Q: What does scalar-relativistic MP2 give for an isolated pair of neutral N and Nb atoms (lowest electronic state found, classical scattering by the repulsive part of the potential, by centre-of-mass energy) (remark: not checked against measurements; less sure, as one determinant describes the pair poorly)?
A: The MTCS at 100 eV is 2.45 Å², the MTCS at 300 eV is 1.52 Å² and the MTCS at 1000 eV is 0.736 Å².

Task: estimate the scalar-relativistic PBE0 result for a single gas-phase pair of neutral Kr and Sn atoms (energies in the center-of-mass system, classical scattering by the repulsive branch of the lowest state identified) (remark: not checked against measurements).
Answer: MTCS at 100 eV 5.23 Å², MTCS at 300 eV 3.21 Å², MTCS at 1000 eV 1.79 Å² and MTCS at 3000 eV 0.931 Å²

Task: estimate the scalar-relativistic Hartree-Fock result for a single gas-phase pair of neutral Ar and Ag atoms (energies in the center-of-mass system, classical scattering by the repulsive branch of the lowest state identified) (remark: not checked against measurements).
Answer: MTCS at 100 eV 4.10 Å², MTCS at 300 eV 2.47 Å², MTCS at 1000 eV 1.33 Å² and MTCS at 3000 eV 0.649 Å²

Q: What does scalar-relativistic MP2 give for a single gas-phase pair of neutral C and Tc atoms (energies in the center-of-mass system, classical scattering by the repulsive branch of the lowest state identified) (remark: not checked against measurements)?
A: The MTCS at 100 eV is 2.35 Å², the MTCS at 300 eV is 1.44 Å², the MTCS at 1000 eV is 0.681 Å² and the MTCS at 3000 eV is 0.300 Å².

Task: estimate the scalar-relativistic LDA result for an isolated pair of neutral Mn and Zn atoms (lowest electronic state found, classical scattering by the repulsive part of the potential, by centre-of-mass energy) (remark: not checked against measurements).
Answer: MTCS at 100 eV 3.42 Å², MTCS at 300 eV 2.07 Å², MTCS at 1000 eV 1.08 Å² and MTCS at 3000 eV 0.568 Å²

Task: estimate the scalar-relativistic PBE0 result for a single gas-phase pair of neutral Mn and Kr atoms (energies in the center-of-mass system, classical scattering by the repulsive branch of the lowest state identified) (remark: not checked against measurements).
Answer: MTCS at 100 eV 3.96 Å², MTCS at 300 eV 2.42 Å², MTCS at 1000 eV 1.28 Å² and MTCS at 3000 eV 0.637 Å²

Task: estimate the scalar-relativistic PBE0 result for a single gas-phase pair of neutral B and Y atoms (energies in the center-of-mass system, classical scattering by the repulsive branch of the lowest state identified) (remark: not checked against measurements).
Answer: MTCS at 100 eV 2.41 Å², MTCS at 300 eV 1.34 Å², MTCS at 1000 eV 0.596 Å² and MTCS at 3000 eV 0.247 Å²

Task: estimate the scalar-relativistic PBE0 result for a single gas-phase pair of neutral Ag and I atoms (energies in the center-of-mass system, classical scattering by the repulsive branch of the lowest state identified) (remark: not checked against measurements).
Answer: MTCS at 100 eV 5.38 Å², MTCS at 300 eV 3.57 Å², MTCS at 1000 eV 2.03 Å² and MTCS at 3000 eV 1.10 Å²

Task: estimate the scalar-relativistic LDA result for a single gas-phase pair of neutral O and Fe atoms (energies in the center-of-mass system, classical scattering by the repulsive branch of the lowest state identified) (remark: not checked against measurements).
Answer: MTCS at 100 eV 1.90 Å², MTCS at 300 eV 1.14 Å², MTCS at 1000 eV 0.582 Å² and MTCS at 3000 eV 0.251 Å²

Task: estimate the scalar-relativistic r2SCAN result for a single gas-phase pair of neutral Mn and Ir atoms (energies in the center-of-mass system, classical scattering by the repulsive branch of the lowest state identified) (remark: not checked against measurements).
Answer: MTCS at 100 eV 4.00 Å², MTCS at 300 eV 2.66 Å², MTCS at 1000 eV 1.56 Å² and MTCS at 3000 eV 0.865 Å²

Task: estimate the scalar-relativistic r2SCAN result for a single gas-phase pair of neutral Li and Se atoms (energies in the center-of-mass system, classical scattering by the repulsive branch of the lowest state identified) (remark: not checked against measurements).
Answer: MTCS at 100 eV 1.76 Å², MTCS at 300 eV 0.901 Å², MTCS at 1000 eV 0.359 Å² and MTCS at 3000 eV 0.134 Å²

Q: What does scalar-relativistic ωB97M-V give for a single gas-phase pair of neutral Al and W atoms (energies in the center-of-mass system, classical scattering by the repulsive branch of the lowest state identified) (remark: not checked against measurements)?
A: The MTCS at 100 eV is 3.89 Å², the MTCS at 300 eV is 2.36 Å², the MTCS at 1000 eV is 1.20 Å² and the MTCS at 3000 eV is 0.609 Å².

Q: What does scalar-relativistic CCSD(T) give for a single gas-phase pair of neutral F and Fe atoms (energies in the center-of-mass system, classical scattering by the repulsive branch of the lowest state identified) (remark: not checked against measurements)?
A: The MTCS at 100 eV is 2.20 Å², the MTCS at 300 eV is 1.24 Å², the MTCS at 1000 eV is 0.620 Å² and the MTCS at 3000 eV is 0.277 Å².

Task: estimate the scalar-relativistic CCSD(T) result for a single gas-phase pair of neutral Ne and Au atoms (energies in the center-of-mass system, classical scattering by the repulsive branch of the lowest state identified) (remark: not checked against measurements).
Answer: MTCS at 100 eV 3.55 Å², MTCS at 300 eV 2.15 Å², MTCS at 1000 eV 1.11 Å² and MTCS at 3000 eV 0.548 Å²

Task: estimate the scalar-relativistic MP2 result for an isolated Ne⁰–Ne⁰ atom pair (energies in the center-of-mass system, classical scattering by the repulsive branch of the lowest state identified) (remark: the same calculation in r2SCAN missed its lab check on noble gases' repulsion below 80 eV).
Answer: MTCS at 100 eV 2.06 Å², MTCS at 300 eV 0.957 Å², MTCS at 1000 eV 0.412 Å² and MTCS at 3000 eV 0.158 Å²

Q: What does scalar-relativistic r2SCAN give for a single gas-phase pair of neutral Fe and Co atoms (energies in the center-of-mass system, classical scattering by the repulsive branch of the lowest state identified) (remark: not checked against measurements)?
A: The MTCS at 100 eV is 2.96 Å², the MTCS at 300 eV is 1.88 Å², the MTCS at 1000 eV is 1.03 Å² and the MTCS at 3000 eV is 0.550 Å².

Task: estimate the scalar-relativistic CCSD(T) result for a single gas-phase pair of neutral Ni and Au atoms (energies in the center-of-mass system, classical scattering by the repulsive branch of the lowest state identified) (remark: not checked against measurements).
Answer: MTCS at 100 eV 4.45 Å²

Task: estimate the scalar-relativistic ωB97M-V result for a single gas-phase pair of neutral P and Hg atoms (energies in the center-of-mass system, classical scattering by the repulsive branch of the lowest state identified) (remark: not checked against measurements).
Answer: MTCS at 100 eV 4.16 Å², MTCS at 300 eV 2.61 Å², MTCS at 1000 eV 1.40 Å² and MTCS at 3000 eV 0.707 Å²

Task: estimate the scalar-relativistic MP2 result for a single gas-phase pair of neutral N and Au atoms (energies in the center-of-mass system, classical scattering by the repulsive branch of the lowest state identified) (remark: not checked against measurements).
Answer: MTCS at 100 eV 2.83 Å², MTCS at 300 eV 1.74 Å², MTCS at 1000 eV 0.911 Å² and MTCS at 3000 eV 0.434 Å²

Task: estimate the scalar-relativistic CCSD(T) result for a single gas-phase pair of neutral F and Tl atoms (energies in the center-of-mass system, classical scattering by the repulsive branch of the lowest state identified) (remark: not checked against measurements).
Answer: MTCS at 100 eV 3.48 Å², MTCS at 300 eV 2.10 Å², MTCS at 1000 eV 1.08 Å² and MTCS at 3000 eV 0.528 Å²

Q: What does scalar-relativistic PBE0 give for a single gas-phase pair of neutral Be and Pt atoms (energies in the center-of-mass system, classical scattering by the repulsive branch of the lowest state identified) (remark: not checked against measurements)?
A: The MTCS at 100 eV is 2.41 Å², the MTCS at 300 eV is 1.37 Å², the MTCS at 1000 eV is 0.645 Å² and the MTCS at 3000 eV is 0.286 Å².

Task: estimate the scalar-relativistic CCSD(T) result for a single gas-phase pair of neutral Cr and Mo atoms (energies in the center-of-mass system, classical scattering by the repulsive branch of the lowest state identified) (remark: not checked against measurements; less sure, as one determinant describes the pair poorly).
Answer: MTCS at 100 eV 3.49 Å², MTCS at 300 eV 2.31 Å², MTCS at 1000 eV 1.34 Å² and MTCS at 3000 eV 0.693 Å²

Q: What does scalar-relativistic MP2 give for a single gas-phase pair of neutral In and Re atoms (energies in the center-of-mass system, classical scattering by the repulsive branch of the lowest state identified) (remark: not checked against measurements)?
A: The MTCS at 100 eV is 5.55 Å².

Task: estimate the scalar-relativistic CCSD(T) result for a single gas-phase pair of neutral W and Pb atoms (energies in the center-of-mass system, classical scattering by the repulsive branch of the lowest state identified) (remark: not checked against measurements; less sure, as one determinant describes the pair poorly).
Answer: MTCS at 100 eV 6.01 Å² and MTCS at 300 eV 3.92 Å²

Q: What does scalar-relativistic MP2 give for an isolated pair of neutral Pt and Bi atoms (lowest electronic state found, classical scattering by the repulsive part of the potential, by centre-of-mass energy) (remark: not checked against measurements)?
A: The MTCS at 100 eV is 6.13 Å² and the MTCS at 300 eV is 4.14 Å².

Task: estimate the scalar-relativistic r2SCAN result for a single gas-phase pair of neutral C and Ca atoms (energies in the center-of-mass system, classical scattering by the repulsive branch of the lowest state identified) (remark: not checked against measurements).
Answer: MTCS at 100 eV 1.96 Å², MTCS at 300 eV 1.11 Å², MTCS at 1000 eV 0.461 Å² and MTCS at 3000 eV 0.179 Å²

Q: What does scalar-relativistic r2SCAN give for a single gas-phase pair of neutral Ar and Rh atoms (energies in the center-of-mass system, classical scattering by the repulsive branch of the lowest state identified) (remark: not checked against measurements)?
A: The MTCS at 100 eV is 3.84 Å², the MTCS at 300 eV is 2.38 Å², the MTCS at 1000 eV is 1.29 Å² and the MTCS at 3000 eV is 0.629 Å².

Q: What does scalar-relativistic MP2 give for a single gas-phase pair of neutral Ar and W atoms (energies in the center-of-mass system, classical scattering by the repulsive branch of the lowest state identified) (remark: not checked against measurements)?
A: The MTCS at 100 eV is 4.25 Å², the MTCS at 300 eV is 2.61 Å², the MTCS at 1000 eV is 1.40 Å² and the MTCS at 3000 eV is 0.725 Å².

Task: estimate the scalar-relativistic MP2 result for an isolated pair of neutral K and Zr atoms (lowest electronic state found, classical scattering by the repulsive part of the potential, by centre-of-mass energy) (remark: not checked against measurements).
Answer: MTCS at 100 eV 4.28 Å², MTCS at 300 eV 2.53 Å² and MTCS at 1000 eV 1.27 Å²

Task: estimate the scalar-relativistic Hartree-Fock result for an isolated pair of neutral Kr and La atoms (lowest electronic state found, classical scattering by the repulsive part of the potential, by centre-of-mass energy) (remark: not checked against measurements).
Answer: MTCS at 100 eV 6.06 Å², MTCS at 300 eV 3.59 Å², MTCS at 1000 eV 1.88 Å² and MTCS at 3000 eV 0.986 Å²

Task: estimate the scalar-relativistic r2SCAN result for a single gas-phase pair of neutral Na and Fe atoms (energies in the center-of-mass system, classical scattering by the repulsive branch of the lowest state identified) (remark: not checked against measurements).
Answer: MTCS at 100 eV 2.74 Å², MTCS at 300 eV 1.52 Å², MTCS at 1000 eV 0.705 Å² and MTCS at 3000 eV 0.325 Å²

Task: estimate the scalar-relativistic ωB97M-V result for a single gas-phase pair of neutral Fe and Zr atoms (energies in the center-of-mass system, classical scattering by the repulsive branch of the lowest state identified) (remark: not checked against measurements).
Answer: MTCS at 100 eV 3.50 Å², MTCS at 300 eV 2.31 Å², MTCS at 1000 eV 1.34 Å² and MTCS at 3000 eV 0.698 Å²